With DD-RSH-CAM, we obtain for a rhenium substitutional on zirconium in zircon (ZrSiO₄) a highest stable charge of 3 e.

Calculations on a complex of a titanium substitutional on hafnium and a hydrogen interstitial defect in hafnium oxide (Pca2₁) (charge +2, spin 1/2, about C1 symmetry, nucleus: O with 3 Hf at 2.06 to 2.17 Å, 2.77 Å from the atom with the most spin) with r²SCAN on HSE06 geometries (remark: the electron may be partly the host's own; in a test radical the isotropic part was over 25% off the all-electron value) yield an isotropic ¹⁷O hyperfine coupling a of -5.90 MHz and an axial ¹⁷O hyperfine coupling b (A∥ = a + 2b) of -5.79 MHz.

With rev-vdW-DF2, we obtain for the elementary step HCOOH* → HCOO* + H* on CH₂CHCH₂-covered Rh(111) with 3.0 preadsorbed CH₂CHCH₂ per nm² (lateral cell area: 1.01 nm²) (remark: not checked against measurements) a reaction energy (each species adsorbed separately) of -0.79 eV.

Calculations on cleavage through a sheet of Fe on Ir sites in the (111) plane of Ir (Fm-3m) (3.91 Fe per nm² or 1 per 4 primitive cells of the plane, neutral cell, cut between atomic planes 2.22 Å apart) with PBEsol on rescaled r²SCAN geometries (remark: the same calculation in r2SCAN missed its lab check) yield a change in the relaxed work of separation per Fe atom (its segregation energy from the crystal to the new surface, negative if it embrittles) of 0.10 eV and a relative change in the relaxed work of separation (from the pure crystal's) of 1.2 %.

Calculations on a complex of an aluminum substitutional on silicon and a fluorine substitutional on oxygen in hafnon (hafnium silicate) (charge +1, spin 1/2, about C1 symmetry, nucleus: Si with 4 O at 1.63 Å, 3.28 Å from the atom with the most spin) with r²SCAN on HSE06 geometries yield a net spin on the atom (in its Voronoi cell) of -0.002 electrons.

With DD-r²SCAN, we obtain for Zr on Ga's site next to a vacancy of Ga in β-Ga2O3 (C2/m) (on the Ga site with 4 O neighbours at a mean 1.84 Å and the Ga site with 4 O neighbours at a mean 1.84 Å, net spin 1 μB at charge -1 and 0 μB at charge -2, in a metastable form at charge -1) (remark: it has rearranged away from the named sites; one charge is never the lowest (negative U); such values missed their lab check) an emission width at 0 K (electron capture at charge -1) of 0.60 eV.

With HSE06 on r²SCAN geometries, we obtain for an O atom (bonded to 2 In and 2 Ga; 3.50 Å from the defect) at an O vacancy (charge +2; the missing O was bonded to 1 In and 2 Ga; nearest metals Ga at 1.9 Å, In at 2.2 Å, Ga at 2.3 Å, Ga at 3.2 Å and Ga at 3.3 Å) in indium gallium oxide (amorphous, 1 In per 5 Ga) (remark: such values missed their lab check; a learned potential made the glass) a quadrupole coupling C_Q of ¹⁷O of 2.98 MHz.

Calculations on Ge on Zr's site next to interstitial O in monoclinic ZrO2 (P21/c) (charge +1, spin 1/2, about C1 symmetry, nucleus: Zr with 8 O at 2.07 to 2.83 Å, 2.21 Å from the atom with the most spin) with HSE06 (remark: the isotropic part is numerically unsure by about 3 MHz; the isotropic part lacks core polarization) yield an isotropic ⁹¹Zr hyperfine coupling a of -0.65 MHz.

With ωB97M-V/SMD//B3LYP-D4, we obtain for silicon–bromine bond cleavage by HF in aqueous media on a halogen-etched silicon surface modeled as a Si(SiH₃)₃–Br cluster (microsolvated with 1 extra H2O, 1 mol·L⁻¹ etchant, associative (via adduct)) (remark: this method missed its lab check; the change with temperature is unreliable) a Gibbs energy barrier at 80 °C (largest rise from the reactants or any minimum reached first) of 43.2 kJ/mol and a log10 of the Eyring rate per bond in s⁻¹ (80 °C, 1 mol/L of etchant) of 6.5.

With a collision-limit estimate on ωB97M(2)//PBE0-D3(BJ) with Lindemann falloff, we obtain for the gas-phase reaction CH2CNCCH → CH2CN + CHC (remark: not checked against measurements) a log10 of an upper bound on the rate constant in s⁻¹ (300 °C, in 100 Pa of N2) of -14.4.

Calculations on a Si vacancy near the Ge/Si(001) interface with the Ge pseudomorphic (3.4 Å into the Si from interface 1, at a site bonded to 4 Si) with HISS (remark: one site in one model; one charge is only metastable; a nearby site is lower; a lower state of another sort isn't counted; the defect moves or rebonds away from this site; the same calculation in HSE06 missed its lab check) yield a transition level above valence band of Ge (0/-1) of -0.12 eV.

Calculations on an O atom (bonded to 3 Ga; 2.73 Å from the defect) at an O vacancy holding one H (charge +1; as H on metal; the missing O was bonded to 3 Ga; nearest metals Ga at 1.7 Å, Ga at 2.1 Å, Ga at 3.0 Å, Ga at 3.0 Å and Zn at 3.1 Å) in gallium zinc oxide (amorphous, 2 Ga per 1 Zn) with r²SCAN (remark: not checked against measurements; a learned potential made the glass; without the cell's charged background, about 0.2 eV higher per unit of positive charge; with the core hole its sign may differ) yield an initial-state O 1s binding-energy shift (relative to its element's mean in the defect-free film) of 0.58 eV and an initial-state O 1s binding-energy shift (relative to the same atom without the defect) of -0.10 eV.

With PBEsol on HSE06 geometries, we obtain for Fe on Ga's site next to interstitial F in wurtzite GaN (P63mc) (charge -1, spin 5/2, about Cs symmetry) a net spin on all the F atoms of 0.08 electrons, a net spin on all the Fe atoms of 3.87 electrons, a net spin on all the Ga atoms of 0.15 electrons and a net spin on all the N atoms of 0.90 electrons.

With RPBE, we obtain for a single Ni adatom on Zr(0001) (remark: the same calculation in r2SCAN+rVV10 missed its lab check on metal adatoms; the adatom is metastable, as it's lower once it enters or rearranges the surface; the program warned about an electronic state; the slab's magnetism may be an artefact) an adsorption energy from the free atom (negative if bound) of -4.421 eV.

With DD-r²SCAN + one-dimensional multiphonon theory with HSE06 coupling, we obtain for Zn on Si's site next to interstitial C in diamond cubic Si (Fd-3m) (net spin 1 μB at charge +1 and 0 μB at charge 0) (remark: it has rearranged away from the named sites; the same atoms are lower as another defect; such values missed their lab check badly, and real capture can be far faster) a direct multiphonon capture cross-section at 300 K (hole capture at charge 0) of 4.9e-16 cm².

Calculations on a GaSe-type Ga₂SeTe bilayer in AbbA BccB stacking with the layers facing each other through their Te planes, each layer Te-Ga-Ga-Se from the interface outward (stacking order: bottom → top, anions: uppercase) with HSE06 on r²SCAN+rVV10 geometries (remark: not checked against measurements) yield a mean electrostatic potential at the upper layer's atoms minus the lower's of -28.8 mV.

Calculations on an O atom (bonded to 4 In at 2.19 Å) in amorphous In2O3 (defect-free, quenched sample 7) with LAK on r²SCAN geometries (remark: such values missed their lab check; a learned potential made the glass) yield a quadrupole coupling C_Q of ¹⁷O of 2.08 MHz.

With ωB97X-D3(BJ), we obtain for the reactant complex of the gas-phase ligand exchange Cu(P(CH3)3)(acac) + Zn(C2H5)2 → Cu(P(CH3)3)(C2H5) + Zn(C2H5)(acac) (singlet; acac: acetylacetonate) an entropy at 298 K and 1 bar relative to the separated reactants of -210.9 J/(mol K) and a total Hirshfeld charge on the first reactant's atoms of 0.21 e.

Calculations on a Mo atom (bonded to 2 O and 2 Cl, and to Cu of the surface) of intact adsorbed MoO2Cl2 on bare Cu(100) (coverage 0.99 per nm²) with RPBE ΔSCF on r²SCAN+rVV10 geometries (remark: its lab check passed, but had no case like this; its calibration, in a metal, may not carry over; at best metastable, as a reacted form is lower; less sure for a transition metal in a compound) yield a core-level Mo 3d5/2 binding energy (from the Fermi level, calibrated to one measured line) of 229.51 eV.

With binary-encounter-Bethe (BEB) theory on G0W0 levels//ωB97X-D3(BJ), we obtain for gaseous SiBr(NMe2)3 (name: bromotris(dimethylamino)silane) (remark: not checked against measurements) a total electron-impact ionization cross section at 70 eV of 33.3 Å², a total electron-impact ionization cross section at 100 eV of 32.1 Å², a total electron-impact ionization cross section at 200 eV of 25.1 Å², a total electron-impact ionization cross section at 500 eV of 14.5 Å² and a total electron-impact ionization cross section at 1000 eV of 8.74 Å².

Calculations on an N-decorated As vacancy near the Al₂O₃ interface on the Ga-terminated GaAs(001) surface (1.7 Å into the GaAs from interface 1, its upper cation-terminated (001) face against Al₂O₃) with r²SCAN (remark: one site in one model; the defect moves or rebonds away from this site; includes a wider rearrangement of the stack; a lower state of another sort isn't counted; not checked against measurements) yield a binding energy (positive if bound) relative to a free N atom (Fermi level at the VBM of GaAs) of 5.19 eV and a binding energy (positive if bound) relative to a free N atom (Fermi level at mid-gap of GaAs) of 5.62 eV.

With r²SCAN, we obtain for a carbon substitutional on oxygen in A-type lanthanum oxide (overall spin moment 0 μB when the defect charge is +6, 1 μB when it is +5, metastable arrangement when it is +5) (remark: it has rearranged away from the named sites; one charge is never the lowest (negative U); an unsure charge correction; one vibration describes it poorly; such barriers missed their lab check, and real ones can be far lower) a Marcus capture barrier (electron capture at charge +6) of 0.20 eV.

Calculations on a complex of a gallium substitutional on tin and a tantalum substitutional on tin in rutile tin dioxide (charge +1, spin 1/2, about Cs symmetry, nucleus: Sn with 6 O at 2.05 to 2.09 Å, 4.73 Å from the atom with the most spin, mean of 2 alike) with PBEsol on HSE06 geometries (remark: the isotropic part lacks core polarization) yield an isotropic ¹¹⁹Sn hyperfine coupling a of 34.9 MHz and an axial ¹¹⁹Sn hyperfine coupling b (A∥ = a + 2b) of -0.27 MHz.

With r²SCAN, we obtain for a complex of a nitrogen substitutional on selenium and a missing selenium atom in zinc selenide (energetically preferred configuration in each charge state) (remark: not checked against measurements) a relaxation volume (charge +1, Fermi level at the valence band top) of -9.1 Å³, a relaxation volume (charge +1, Fermi level at the conduction band bottom) of 1.4 Å³, a slope of the formation energy with tensile biaxial strain in the (001) plane (charge +1, Fermi level at the valence band top, minimum over orientations) of 6 meV/%, a slope of the formation energy with tensile biaxial strain in the (001) plane (charge +1, Fermi level at the valence band top, maximum over orientations) of 43 meV/%, a slope of the formation energy with tensile strain under uniaxial stress along [110] (charge +1, Fermi level at the valence band top, minimum over orientations) of -12 meV/% and a slope of the formation energy with tensile strain under uniaxial stress along [110] (charge +1, Fermi level at the valence band top, maximum over orientations) of 23 meV/%.